monoclinic HfO2 (space group P21/c), interstitial O, charge +1, spin 1/2, about C1 symmetry, nucleus: Hf with 7 O at 2.05 to 2.26 Å, 3.22 Å from the atom with the most spin
functional: PBEsol on HSE06 geometries
net unpaired spin inside the atomic Voronoi polyhedron: 0.001 electrons

CH3CH2CH2CH2(ads) → CH3CH2CH2CH(ads) + H(ads) on the Ir(211) surface
functional: RPBE//rev-vdW-DF2
remark: not checked against measurements
energy of reaction with all species adsorbed separately: -0.53 eV

amorphous InGaZnO4, O atom (bonded to 1 In, 1 Ga and 1 Zn at 1.84 to 2.13 Å) (the higher in coupling of 2 such), defect-free, quenched sample 5
functional: LAK on r2SCAN geometries
remark: such values missed their lab check; a learned potential made the glass
nuclear quadrupole coupling constant C_Q of ¹⁷O: 3.78 MHz

PtLi2 (space group P6/mmm), r2SCAN structure
functional: PBEsol + Boltzmann transport with a constant mean free path
remark: the same calculation in r2SCAN missed its lab check; the lattice has imaginary phonons at 295 K in one or more functionals; so anisotropic that a polycrystal's value can lie far from the mean
apparent carrier conc. n_Hall at 295 K (from magnitude of avg. R_H): 2.17 ×10²² cm⁻³
Hall mobility per nm of mean free path at 295 K: 2.18 cm²/(V s)

β-Si3N4(0001) with 6.0 NH2/nm² and 6.0 NH/nm², band of the symmetric C-H stretch of CH3 bonded to O (one mode per cell) at the reacting site after the step N-H* + Hf(MeCp)2Me(OMe) → N-Hf(MeCp)2(OMe)* + CH4, 1.5 nm² cell
functional: rev-vdW-DF2
remark: not checked against measurements; the product may have lower forms
infrared intensity per cell for polarization perpendicular to the surface: 4.4 km/mol

silicon-I, Ir at a substitutional site, charge +1, no free-carrier scattering, 1e20 defects/cm³, 300 K, relaxation-time approximation
functional: PBEsol (partly with r2SCAN force constants) + T-matrix and Boltzmann transport
remark: the same calculation in r2SCAN missed its lab check on dopants that give free carriers; from a small supercell, whose images affect the defect strongly
phonon frequency at 50% cumulative lattice thermal conductivity: 3.0 THz
phonon mean free path ℓ at which the normalised accumulated κ is 50%: 97 nm

H2 on free-standing monolayer MoS2 with 1/16 of the top-layer S atoms removed, coverage 0.72 per nm², intact
functional: rev-vdW-DF2//r2SCAN+rVV10
remark: not checked against measurements; at best metastable, as a reacted form is lower in r2SCAN+rVV10
E_ads (negative for stable adsorption): -0.05 eV

bare silver (111) facet, 0.86 nm² cell
functional: rev-vdW-DF2//r2SCAN+rVV10
work function (WF): 4.74 eV

gas-phase reaction GeFI⁻ → GeI + F⁻
functional: ωB97M-V//ωB97X-D3(BJ)
remark: not checked against measurements
dissociation energy at 0 K: 3.34 eV

polar orthorhombic (Pca21) HfO2 with Sr on 3.12% of the cation sites and compensating vacancies on 1.56% of the O sites, clamped to the polar phase's (111) plane at -1% biaxial strain, in its own lowest orientation, one quasi-random Hf31SrO63 cell
functional: r2SCAN+rVV10
remark: not checked against measurements
smallest of the three pseudocubic lattice parameters: 5.005 Å
median of the three pseudocubic lattice parameters: 5.049 Å
largest pseudocubic lattice parameter: 5.221 Å

free pair of neutral yttrium and lead atoms, lowest electronic state found, classical scattering by the repulsive part of the potential, by centre-of-mass energy
functional: scalar-relativistic r2SCAN
remark: not checked against measurements
momentum-transfer cross section at 100 eV: 5.80 Å²
momentum-transfer cross section at 300 eV: 3.64 Å²
momentum-transfer cross section at 1000 eV: 2.06 Å²
momentum-transfer cross section at 3000 eV: 1.13 Å²

amorphous In-Ga-Zn oxide (In:Ga:Zn = 1:1:4), Ga atom (bonded to 4 O; 3.81 Å from the defect) at interstitial H (charge +1; as a hydroxyl; nearest metals Zn at 2.3 Å, Zn at 2.4 Å, Zn at 2.4 Å, Zn at 2.6 Å and Zn at 2.7 Å)
functional: r2SCAN
remark: such values missed their lab check; a learned potential made the glass; includes a lasting rearrangement of the glass
⁷¹Ga quadrupolar coupling constant C_Q: -24.5 MHz
η_Q: 0.68

monoclinic zirconia (space group P2_1/c), complex formed by O-site C and an interstitial H atom, charge -1, on the O site with 4 Zr at 2.15 to 2.27 Å
functional: r2SCAN
remark: such values missed their lab check, which had only other elements
ΔE_B(Zr 3d) w.r.t. perfect bulk (initial-state approx., 1 atom, 2.1 Å from defect center): -0.71 eV
initial-state Zr 3d ΔBE referenced to the defect-free host (1 atom, distance to defect center 2.2 Å, algebraic minimum over 2 nonequivalent sites at that distance): -0.64 eV
initial-state chemical shift of the zirconium 3d binding energy, referenced to the perfect lattice, for the atom with the higher value of 2 distinct kinds lying 2.2 Å from the centre of the defect: -0.48 eV
ΔE_B(Zr 3d) w.r.t. perfect bulk (initial-state approx., 1 atom, 2.8 Å from defect center): -0.42 eV
ΔE_B(Zr 3d) w.r.t. perfect bulk (initial-state approx., 1 atom, 3.3 Å from defect center): -0.16 eV

thermal ALD cycle RuOF4 / purge / NH3 / purge for Ru on Ru(0001), doses: 10 Pa for 2 s then 100 Pa for 10 s, with 5 s purges
functional: a mean-field microkinetic model on RPBE//rev-vdW-DF2 (worse than guessing on published processes)
remark: this model missed its lab check; etching; that may be false, as this functional puts deposition too far uphill; etching may be this functional's error
net Ru growth per cycle at 300 °C: -0.71 atoms/nm²
net Ru growth per cycle at 400 °C: -1.6 atoms/nm²

MoP (space group P-6m2), free-standing 0.56 nm thick (10-10) film, 4 atomic layers, unlike faces with the top one P-terminated
functional: RPBE on rescaled r2SCAN geometries
g(E_F), electronic density of states per atom at the Fermi level: 0.536 states/(eV atom)

the gas-phase dissociative ionization e⁻ + Si(vinyl)Cl2 → Si(vinyl)Cl⁺ + Cl + 2 e⁻
functional: PBE0-D3(BJ)//ωB97X-D3(BJ)
remark: not checked against measurements
thermodynamic energy threshold E_thr at 0 K: 11.75 eV

In-Zn-O in the amorphous phase (In:Zn at. ratio 1:3), In atom (bonded to 6 O; 3.16 Å from the defect) at an O vacancy holding one H (charge -1; as H on metal; the missing O was bonded to 1 In and 3 Zn; nearest metals Zn at 1.5 Å, Zn at 2.0 Å, Zn at 2.1 Å, In at 2.1 Å and In at 3.5 Å)
functional: HSE06 on r2SCAN geometries
remark: such values missed their lab check, which had only other elements; a learned potential made the glass; it may ionize in a larger cell; metals trap two of the electrons, and in HSE06 such forms are almost never as stable as charge +1
¹¹⁵In quadrupole coupling C_Q (eQV_zz/h): -359 MHz

gas-phase dissociative electron attachment e⁻ + Cu(acac)(CO) → Cu(acac)⁻ + CO, acac: acetylacetonato
functional: ωB97M-V//ωB97X-D3(BJ)
remark: not checked against measurements
thermodynamic energy threshold E_thr at 0 K: 1.10 eV

carbon-bridged OSG (SiCOH) with bridging CH2:O = 1:3 (model Si32C16O48H32), one CH4 molecule, at one cell's bottleneck, in a ring of 11 Si, 5 C and 6 O atoms, centred 1.43 Å from the nearest atom of the undisturbed glass, closest contact H to H 1.79 Å
functional: r2SCAN+rVV10
remark: not checked against measurements; the glass is a bond-switching model
overall permeation barrier along the optimal minimum-energy path (MEP) through the glass, referenced to the isolated gas species: 1.28 eV
E_TS − E_min for diffusion (TS: highest point of the easiest path through the glass, min: lowest-energy site): 1.59 eV
zero-point energy correction to the permeation barrier: 0.11 eV

gaseous IrH2Cl3
functional: ωB97M-V//ωB97X-D3(BJ)
remark: a species has a lower, rearranged form; strong spin-orbit coupling is left out
S–T gap (E_triplet − E_singlet): 27.2 kJ/mol

low-cristobalite SiO2(101) (single-silanol coverage: 4.9 nm⁻²), band of the torsion of CH3 bonded to C (one mode per cell) at the reacting site after the step O-H* + Si(nPr)Cl3 → O-Si(nPr)Cl2* + HCl, 1.6 nm² cell
functional: r2SCAN+rVV10
remark: not checked against measurements; the product may have lower forms; less sure, as it couples to atoms that were held
infrared intensity per cell for polarization perpendicular to the surface: 0.2 km/mol

WSi2 (space group I4/mmm), interstitial H
functional: r2SCAN + defect scattering theory
remark: not checked against measurements; only the initial slope, as a whole at.% may add far less; may not be converged with the cell's size
isotropic average of the dilute-limit defect resistivity per at.%: 6.87 μΩ cm per at.%
dρ_0,a/dc (c → 0): 7.30 μΩ cm per at.%
residual resistivity increase per at.% of defects along [001], dilute limit: 6.01 μΩ cm per at.%

Ni3Si (space group Pm-3m), off-center O on Ni's site
functional: RPBE + defect scattering theory
remark: not checked against measurements
Δρ_0/c in the dilute limit: 62.2 μΩ cm per at.%

gaseous AsH2(CF3), name: (trifluoromethyl)arsine
functional: binary-encounter-Bethe (BEB) theory on Hartree-Fock orbitals with an ωB97M-V threshold
remark: not checked against measurements
Maxwellian electron-impact ionization rate coefficient at T_e = 2 eV: 1e-16 m³/s
Maxwellian electron-impact ionization rate coefficient at T_e = 3 eV: 9.8e-16 m³/s
Maxwellian electron-impact ionization rate coefficient at T_e = 5 eV: 7.3e-15 m³/s
Maxwellian electron-impact ionization rate coefficient at T_e = 10 eV: 4.4e-14 m³/s

free pair of neutral oxygen and iodine atoms, lowest electronic state found, relative to the separate atoms
functional: scalar-relativistic ωB97M-V
remark: not checked against measurements
E_int at R = 0.5 Å: 856.0 eV
E_int at R = 0.6 Å: 484.8 eV
E_int at R = 0.7 Å: 292.1 eV
E_int at R = 0.8 Å: 184.0 eV
E_int at R = 0.9 Å: 116.8 eV
E_int at R = 1 Å: 70.94 eV

the gas-phase ion-pair formation e⁻ + Hf(MeCp)Me → HfMe⁺ + MeCp⁻ + e⁻
functional: PBE0-D3(BJ)//ωB97X-D3(BJ)
remark: not checked against measurements
thermodynamic energy threshold E_thr at 0 K: 9.11 eV

antiparallel bilayer PtSe2 sliding from AbC AcB to AbC BaC stacking, under a vertical pressure of 1 GPa, sites lettered from the bottom, anions in capitals
functional: optB86b-vdW
remark: not checked against measurements; sensitive to the choice of valence shells
γ_DW (shear, Frenkel-Kontorova): 1.061 eV/nm
γ_DW (tensile, Frenkel-Kontorova): 1.770 eV/nm
Frenkel–Kontorova soliton width for a tensile wall: 3.88 nm

ordinary oxygen site in the vicinity of the interface of amorphous SiO2 on amorphous InGaZnO4, model #2, 4.4 Å into the amorphous InGaZnO4 from interface 2, total charge +1, reaction: O-H → H on another O, sought towards the channel's middle
functional: HSE06
remark: one path at one site in one model; not checked against measurements
forward energy barrier: 0.91 eV
E_a,rev: 0.03 eV
energy of reaction (final minus initial state): 0.88 eV

bare β-Ga2O3(010), Cl atom (bonded to 2 Ga of the surface) of the adsorbed product of the step HfCl4 → HfCl3* + Cl*, coverage 0.73 per nm²
functional: HSE06 ΔSCF on r2SCAN+rVV10 geometries
remark: its lab check passed, but had no case like this; the surface is metastable, as it has a lower form; the product may have lower forms
Cl 2p3/2 binding energy (referenced to the vacuum level of the adsorbate-free surface, calibrated to one measured line): 205.41 eV

the aqueous cleavage of the Si-O bond of SiH2(SiH3)-OH (a cluster model of silicon) by F⁻, 3 further explicit waters, etchant at 1 mol/L, associative path
functional: ωB97M-V/SMD//B3LYP-D4
remark: this method missed its lab check
E_el(reactant complex) − E_el(separated reactants): -43.6 kJ/mol
electronic energy of INT (adduct) relative to infinitely separated reactants: -40.9 kJ/mol
ΔE_elec of the product complex vs. separated reactants: -41.0 kJ/mol

free pair of neutral aluminum and iridium atoms, lowest electronic state found, relative to the separate atoms
functional: scalar-relativistic ωB97M-V
remark: not checked against measurements
E_int at R = 0.25 Å: 9389.9 eV
E_int at R = 0.3 Å: 5995.0 eV
E_int at R = 0.35 Å: 4024.8 eV
E_int at R = 0.4 Å: 2806.4 eV
E_int at R = 0.45 Å: 1999.2 eV
E_int at R = 0.5 Å: 1445.7 eV

gaseous Ta(NtBu)F, name: (tert-butylimido)fluorotantalum
functional: ωB97X-D3(BJ)
tantalum–nitrogen distance: 1.737 Å
tantalum–fluorine distance: 1.876 Å
F-Ta-N bond angle: 115 degrees